First-principles data

## Ti2InN MAX phase, Pd replacing In (Pd_In), 1 of 8 replaced
r2SCAN+D3(BJ) results
substitutional energy: -0.38 eV

## Al3 Ru2 (space group I4/mmm), Cu replacing Ru (Cu_Ru), 1 of 10 replaced
mBEEF results
remark: doubtful: it includes the strain energy of another functional's geometry
substitutional energy: 1.44 eV

## Ca5 H1 Sn3 (space group Fmmm), Sr replacing Ca (Sr_Ca) (4-fold site), 1 of 20 replaced
DFT-HSE06 results
remark: doubtful: it includes the strain energy of another functional's geometry
substitutional energy: 0.25 eV

## Mo1 N3 Ta1 W1 (space group P3), Sb replacing Mo (Sb_Mo), 1 of 6 replaced
r2SCAN+rVV10+SOC results
remark: doubtful: it includes the strain energy of another functional's geometry
substitutional energy: 3.69 eV

## Cu7 Si1 (space group Fm-3m), Ga replacing Si (Ga_Si), 1 of 4 replaced
GAM results
remark: doubtful: it includes the strain energy of another functional's geometry
substitutional energy: 0.29 eV

## Pt2B (space group P63/mmc), Ti substituting for Pt, 1 in 16
optB88-vdW results
remark: doubtful: it includes the strain energy of another functional's geometry
substitutional energy: -1.43 eV

## Mg4 Sr1 Y3 (space group P4/mmm), Ag replacing Mg (Ag_Mg), 1 of 16 replaced
WC results
remark: doubtful: it includes the strain energy of another functional's geometry
substitutional energy: -0.35 eV

## MoN (space group P63/mmc), As substituting for Mo (site 1 of 2), 1 in 16
DFT-HSE06 results
substitutional energy: 3.62 eV

## Ba1 O2 Rb2 (space group C2/m), La replacing Ba (La_Ba), 1 of 7 replaced
DFT-PBEsol results
substitutional energy: -3.32 eV

## Au4 Ga3 La2 Si1 (space group C222), Cu replacing Au (Cu_Au) (site 1 of 3), 1 of 12 replaced
DFT-PBEsol results
remark: doubtful: it relaxed to a cell whose proportions differ from the given one's by over 8%
substitutional energy: 0.63 eV

## Y2MnPt3Al4 (space group C222), Cd substituting for Al (site 2 of 3), 1 in 12
MACE-MPA-0 (machine-learned potential) results
substitutional energy: 1.37 eV

## Ga1 In1 O4 Zn1 (space group R3m), Tl replacing Zn (Tl_Zn), 1 of 4 replaced
AM05 results
remark: doubtful: it includes the strain energy of another functional's geometry
substitutional energy: 2.64 eV

## CuAu2Te4 (space group C2/m), Br substituting for Te (7-fold site), 1 in 16
DFT-PBEsol results
substitutional energy: -0.20 eV

## As4 Ca1 Rh6 (space group P-6m2), Zn replacing As (Zn_As) (9-fold site), 1 of 12 replaced
DFT-r2SCAN results
substitutional energy: 0.83 eV

## Pd6 Sb2 Si1 (space group P31m), Bi replacing Sb (Bi_Sb), 1 of 12 replaced
rMS-RPBEl results
remark: doubtful: it includes the strain energy of another functional's geometry
substitutional energy: 0.68 eV

## A15 Ta3Au, Pt replacing Au (Pt_Au), 1 of 8 replaced
DFT-r2SCAN results
substitutional energy: -1.61 eV

## ScAlO3 perovskite (space group Pnma), Rh substituting for Sc, 1 in 8
DFT-HSE06 results
substitutional energy: 8.16 eV

## Ge1 O8 Zr3 (space group I-42m), Rh replacing Zr (Rh_Zr) (8-fold site), 1 of 6 replaced
DFT-PBEsol results
substitutional energy: 11.21 eV

## Au1 La2 Mg4 Pd1 (space group Amm2), Pt replacing Au (Pt_Au), 1 of 4 replaced
OFR2 results
remark: doubtful: it includes the strain energy of another functional's geometry
substitutional energy: -0.82 eV

## ordered GeS0.25Te0.75 (space group Cm), P replacing Te (P_Te) (site 1 of 4), 1 of 12 replaced
DFT-HSE06 results
remark: doubtful: it includes the strain energy of another functional's geometry
substitutional energy: 0.81 eV

## Au1 Bi2 Zr6 (space group P31m), Nb replacing Zr (Nb_Zr) (11-fold site), 1 of 18 replaced
DFT-HSE06 results
substitutional energy: 1.17 eV

## CrB-type ZrAl (space group Cmcm), Na replacing Zr (Na_Zr), 1 of 12 replaced
PET-OMat-S (machine-learned potential) results
substitutional energy: 2.21 eV

## Ta3Mo2 (space group I4/mmm), Pb substituting for Mo, 1 in 10
DFT-r2SCAN results
substitutional energy: 1.55 eV

## Mg2SiO4 (space group P-3m1), As substituting for Si, 1 in 6
mBEEF results
remark: doubtful: it includes the strain energy of another functional's geometry
substitutional energy: 6.57 eV